First-principles data

[vdW-DF-cx] LaAuI [P-3m1]: density = 7.58 g/cm³, energy above competing phases = 74 meV/atom, states at Fermi level = 0.26 per eV per atom